Computed values

Within PET-OMat-S (machine-learned potential), WPt<sub>4</sub>Cu<sub>3</sub> in I4/mmm is found to have an elastic modulus C<sub>44</sub> of 89.28 GPa, a Voigt-Reuss-Hill Poisson ratio ν<sub>VRH</sub> of 0.335, a polycrystalline P-wave velocity of 4.252 km/s, a speed of sound (shear waves, polycrystal) of 2.118 km/s and a Debye temperature from elastic constants of 291.4 K.
Hf<sub>6</sub>Zn<sub>7</sub> in R-3m was studied in MACE-MPA-0 (machine-learned potential), where its elastic modulus C<sub>44</sub> equals 50.42 GPa, its Voigt-Reuss-Hill Poisson ratio ν<sub>VRH</sub> equals 0.296, its polycrystalline P-wave velocity equals 3.940 km/s, its speed of sound (shear waves, polycrystal) equals 2.123 km/s and its Debye temperature from elastic constants equals 271.3 K.
Within MACE-MPA-0 (machine-learned potential), Pd<sub>6</sub>SiSb in P4/mmm is found to have an elastic modulus C<sub>44</sub> of 56.00 GPa, a Voigt-Reuss-Hill Poisson ratio ν<sub>VRH</sub> of 0.367, a polycrystalline P-wave velocity of 4.570 km/s, a speed of sound (shear waves, polycrystal) of 2.097 km/s and a Debye temperature from elastic constants of 281.0 K.
Within PET-OMat-S (machine-learned potential), Al<sub>4</sub>RuCo<sub>4</sub>Ni in P4/mmm is found to have an elastic modulus C<sub>44</sub> of 130.3 GPa, a Voigt-Reuss-Hill Poisson ratio ν<sub>VRH</sub> of 0.273, a polycrystalline P-wave velocity of 6.570 km/s, a speed of sound (shear waves, polycrystal) of 3.670 km/s and a Debye temperature from elastic constants of 532.5 K.
V<sub>2</sub>N in I4<sub>1</sub>/amd was studied in MACE-MPA-0 (machine-learned potential), where its elastic modulus C<sub>44</sub> equals 57.92 GPa, its Voigt-Reuss-Hill Poisson ratio ν<sub>VRH</sub> equals 0.354, its polycrystalline P-wave velocity equals 6.803 km/s, its speed of sound (shear waves, polycrystal) equals 3.230 km/s and its Debye temperature from elastic constants equals 491.6 K.
Within MACE-MPA-0 (machine-learned potential), Zr<sub>2</sub>CoNiPb<sub>2</sub> in P-4m2 is found to have an elastic modulus C<sub>44</sub> of 51.28 GPa, a Voigt-Reuss-Hill Poisson ratio ν<sub>VRH</sub> of 0.313, a polycrystalline P-wave velocity of 4.455 km/s, a speed of sound (shear waves, polycrystal) of 2.326 km/s and a Debye temperature from elastic constants of 284.0 K.
VS2H in R3m (on the lattice of NbS2H) was studied in r2SCAN+D3(BJ) (remark: doubtful: the result may have an error that comes from the set-up or the analysis), where its elastic modulus C<sub>44</sub> equals 14.01 GPa.
Within PET-OMat-S (machine-learned potential), HfZrNbN3 in P3m1 is found to have an elastic modulus C<sub>44</sub> of 173.4 GPa, a Voigt-Reuss-Hill Poisson ratio ν<sub>VRH</sub> of 0.295, a polycrystalline P-wave velocity of 6.572 km/s, a speed of sound (shear waves, polycrystal) of 3.546 km/s and a Debye temperature from elastic constants of 520.4 K.
Cu<sub>2</sub>HgSiSe<sub>4</sub> in I-42m was studied in GGA-PBEsol, where its elastic modulus C<sub>44</sub> equals 34.47 GPa, its Voigt-Reuss-Hill Poisson ratio ν<sub>VRH</sub> equals 0.339, its polycrystalline P-wave velocity equals 4.034 km/s, its speed of sound (shear waves, polycrystal) equals 1.991 km/s and its Debye temperature from elastic constants equals 237.3 K.
Ag2NiAl3 in P3m1 was studied in EAM (force field) (remark: doubtful: it relaxed to a cell whose proportions differ from the given one's by over 8%), where its elastic modulus C<sub>44</sub> equals 22.64 GPa, its Voigt-Reuss-Hill Poisson ratio ν<sub>VRH</sub> equals 0.363, its polycrystalline P-wave velocity equals 4.852 km/s, its speed of sound (shear waves, polycrystal) equals 2.247 km/s and its Debye temperature from elastic constants equals 299.1 K.
Within EAM (force field), ZrPt6Cu in P4/mmm is found to have an elastic modulus C<sub>44</sub> of 47.52 GPa, a Voigt-Reuss-Hill Poisson ratio ν<sub>VRH</sub> of 0.409, a polycrystalline P-wave velocity of 3.769 km/s, a speed of sound (shear waves, polycrystal) of 1.479 km/s and a Debye temperature from elastic constants of 200.3 K.
Within MACE-MPA-0 (machine-learned potential), chalcopyrite BeCN<sub>2</sub> is found to have an elastic modulus C<sub>44</sub> of 316.4 GPa, a Voigt-Reuss-Hill Poisson ratio ν<sub>VRH</sub> of 0.186, a polycrystalline P-wave velocity of 13.32 km/s, a speed of sound (shear waves, polycrystal) of 8.273 km/s and a Debye temperature from elastic constants of 1483 K.
Within MACE-MPA-0 (machine-learned potential), TlNa<sub>2</sub>AgO<sub>2</sub> in I4/mmm is found to have an elastic modulus C<sub>44</sub> of 12.47 GPa, a Voigt-Reuss-Hill Poisson ratio ν<sub>VRH</sub> of 0.297, a polycrystalline P-wave velocity of 3.183 km/s, a speed of sound (shear waves, polycrystal) of 1.711 km/s and a Debye temperature from elastic constants of 217.9 K.
Within PET-OMat-S (machine-learned potential), Li<sub>3</sub>SbO<sub>4</sub> in I4/mmm is found to have an elastic modulus C<sub>44</sub> of 81.36 GPa, a Voigt-Reuss-Hill Poisson ratio ν<sub>VRH</sub> of 0.175, a polycrystalline P-wave velocity of 6.689 km/s, a speed of sound (shear waves, polycrystal) of 4.197 km/s and a Debye temperature from elastic constants of 648.4 K.
LaPtPdAl<sub>2</sub> in P4/nmm was studied in PET-OMat-S (machine-learned potential), where its elastic modulus C<sub>44</sub> equals 26.67 GPa, its Voigt-Reuss-Hill Poisson ratio ν<sub>VRH</sub> equals 0.423, its polycrystalline P-wave velocity equals 3.901 km/s, its speed of sound (shear waves, polycrystal) equals 1.423 km/s and its Debye temperature from elastic constants equals 177.8 K.
Within MACE-MPA-0 (machine-learned potential), SrTlO<sub>6</sub>I in P312 is found to have an elastic modulus C<sub>44</sub> of 27.63 GPa, a Voigt-Reuss-Hill Poisson ratio ν<sub>VRH</sub> of 0.315, a polycrystalline P-wave velocity of 4.276 km/s, a speed of sound (shear waves, polycrystal) of 2.224 km/s and a Debye temperature from elastic constants of 293.0 K.
Within GGA-PBEsol, K<sub>2</sub>AgAuSe<sub>2</sub> in P-6m2 is found to have an elastic modulus C<sub>44</sub> of 12.91 GPa, a Voigt-Reuss-Hill Poisson ratio ν<sub>VRH</sub> of 0.296, a polycrystalline P-wave velocity of 3.181 km/s, a speed of sound (shear waves, polycrystal) of 1.713 km/s and a Debye temperature from elastic constants of 190.5 K.
UNiSn<sub>2</sub> in P4/nmm was studied in PET-OMat-S (machine-learned potential) (remark: not the ground state), where its elastic modulus C<sub>44</sub> equals 32.48 GPa, its Voigt-Reuss-Hill Poisson ratio ν<sub>VRH</sub> equals 0.298, its polycrystalline P-wave velocity equals 3.542 km/s, its speed of sound (shear waves, polycrystal) equals 1.898 km/s and its Debye temperature from elastic constants equals 226.7 K.
AsInS<sub>2</sub> in R3m was studied in PET-OMAD-S (machine-learned potential) (remark: doubtful: it relaxed to a cell whose proportions differ from the given one's by over 8%), where its elastic modulus C<sub>44</sub> equals 19.87 GPa, its Voigt-Reuss-Hill Poisson ratio ν<sub>VRH</sub> equals 0.270, its polycrystalline P-wave velocity equals 3.542 km/s, its speed of sound (shear waves, polycrystal) equals 1.988 km/s and its Debye temperature from elastic constants equals 237.8 K.
Within MACE-MPA-0 (machine-learned potential), Mn3Ta5 in P4/mmm is found to have an elastic modulus C<sub>44</sub> of 102.2 GPa, a Voigt-Reuss-Hill Poisson ratio ν<sub>VRH</sub> of 0.332, a polycrystalline P-wave velocity of 5.196 km/s, a speed of sound (shear waves, polycrystal) of 2.608 km/s and a Debye temperature from elastic constants of 350.5 K.
Within Stillinger-Weber (force field), Cd<sub>2</sub>ZnS<sub>3</sub> in P3m1 is found to have an elastic modulus C<sub>44</sub> of 34.09 GPa, a Voigt-Reuss-Hill Poisson ratio ν<sub>VRH</sub> of 0.272, a polycrystalline P-wave velocity of 5.215 km/s, a speed of sound (shear waves, polycrystal) of 2.919 km/s and a Debye temperature from elastic constants of 340.3 K.
Within EAM (force field), PdNi<sub>3</sub> in I4/mmm is found to have an elastic modulus C<sub>44</sub> of 90.07 GPa, a Voigt-Reuss-Hill Poisson ratio ν<sub>VRH</sub> of 0.328, a polycrystalline P-wave velocity of 4.946 km/s, a speed of sound (shear waves, polycrystal) of 2.503 km/s and a Debye temperature from elastic constants of 364.7 K.
MnFeHfGe<sub>2</sub> in I-4m2 was studied in PET-OMat-S (machine-learned potential), where its elastic modulus C<sub>44</sub> equals 58.92 GPa, its Voigt-Reuss-Hill Poisson ratio ν<sub>VRH</sub> equals 0.408, its polycrystalline P-wave velocity equals 4.341 km/s, its speed of sound (shear waves, polycrystal) equals 1.713 km/s and its Debye temperature from elastic constants equals 233.4 K.
Zn3Hg4STe6 in R3m was studied in PET-OMAD-S (machine-learned potential), where its elastic modulus C<sub>44</sub> equals 13.78 GPa, its Voigt-Reuss-Hill Poisson ratio ν<sub>VRH</sub> equals 0.358, its polycrystalline P-wave velocity equals 3.007 km/s, its speed of sound (shear waves, polycrystal) equals 1.415 km/s and its Debye temperature from elastic constants equals 151.9 K.
Au3AsSe3 in R3c was studied in SevenNet-l3i5 (machine-learned potential), where its elastic modulus C<sub>44</sub> equals 11.15 GPa, its Voigt-Reuss-Hill Poisson ratio ν<sub>VRH</sub> equals 0.336, its polycrystalline P-wave velocity equals 2.129 km/s, its speed of sound (shear waves, polycrystal) equals 1.059 km/s and its Debye temperature from elastic constants equals 121.5 K.
LaAuIn<sub>5</sub> in P4/mmm was studied in SevenNet-0 (machine-learned potential), where its elastic modulus C<sub>44</sub> equals 8.44 GPa, its Voigt-Reuss-Hill Poisson ratio ν<sub>VRH</sub> equals 0.413, its polycrystalline P-wave velocity equals 2.705 km/s, its speed of sound (shear waves, polycrystal) equals 1.041 km/s and its Debye temperature from elastic constants equals 118.5 K.
Within GFN1-xTB (tight binding), ordered InP<sub>0.5</sub>As<sub>0.5</sub> in P3m1 is found to have an elastic modulus C<sub>44</sub> of 14.98 GPa, a Voigt-Reuss-Hill Poisson ratio ν<sub>VRH</sub> of 0.354, an empirical Vickers hardness estimate of 2.954 GPa, a polycrystalline P-wave velocity of 4.117 km/s, a speed of sound (shear waves, polycrystal) of 1.956 km/s and a Debye temperature from elastic constants of 217.7 K.
Within r²SCAN, ZnLa<sub>2</sub>MnO<sub>6</sub> in R-3 is found to have an elastic modulus C<sub>44</sub> of 65.96 GPa, a maximum atom-resolved spin moment of 2.626 μ_B, a Voigt-Reuss-Hill Poisson ratio ν<sub>VRH</sub> of 0.332, a polycrystalline P-wave velocity of 6.159 km/s, a speed of sound (shear waves, polycrystal) of 3.088 km/s and a Debye temperature from elastic constants of 453.1 K.
Ti4NbMo5 in P4/mmm was studied in PET-OMat-S (machine-learned potential), where its elastic modulus C<sub>44</sub> equals 0.89 GPa and its Voigt-Reuss-Hill Poisson ratio ν<sub>VRH</sub> equals 0.475.
In<sub>2</sub>BiAs in P-4m2 was studied in PBEsol+D3, where its elastic modulus C<sub>44</sub> equals 21.29 GPa, its Voigt-Reuss-Hill Poisson ratio ν<sub>VRH</sub> equals 0.340, its polycrystalline P-wave velocity equals 3.261 km/s, its speed of sound (shear waves, polycrystal) equals 1.606 km/s and its Debye temperature from elastic constants equals 169.3 K.
Within vdW-DF-cx, LaCu<sub>3</sub>Al<sub>2</sub> in P6/mmm is found to have an elastic modulus C<sub>44</sub> of 59.67 GPa, a Voigt-Reuss-Hill Poisson ratio ν<sub>VRH</sub> of 0.292, a polycrystalline P-wave velocity of 4.985 km/s, a speed of sound (shear waves, polycrystal) of 2.702 km/s and a Debye temperature from elastic constants of 351.4 K.
Within PET-MAD-S 1.6 (machine-learned potential), Ga<sub>5</sub>AlN<sub>3</sub>P<sub>3</sub> in P3m1 is found to have an elastic modulus C<sub>44</sub> of 56.00 GPa, a Voigt-Reuss-Hill Poisson ratio ν<sub>VRH</sub> of 0.268, an empirical Vickers hardness estimate of 9.743 GPa, a polycrystalline P-wave velocity of 6.663 km/s, a speed of sound (shear waves, polycrystal) of 3.750 km/s and a Debye temperature from elastic constants of 499.3 K.